When a C atom (in a molecule with no bond to the surface; bonded to H and 2 N) of intact adsorbed imidazole on amorphous SiO2 with a surface OH density of 4.1 nm⁻² (coverage 0.69 per nm²) is calculated with r²SCAN ΔSCF on r²SCAN+rVV10 geometries (remark: its lab check passed, but had no case like this; one small patch, and a learned potential made the glass; the surface is metastable, as it has a lower form), the carbon 1s ionisation energy referred to the adsorbate-free surface's vacuum level after calibration against a single measured line is 291.83 eV.